Calculated properties

[DFT-r2SCAN] NaCl-type BiLu, (001)-oriented surface, 9.2 Å film: average nearest-neighbor distance = 3.046 Å, slab thickness d between the centres of the outermost atoms = 6.470 Å, minimum interatomic distance = 2.981 Å
[DFT (LDA)] NiAs-type MoN in P63/mmc, (10-10) surface, 5.0 Å film: γ_surf = 1.32 J/m²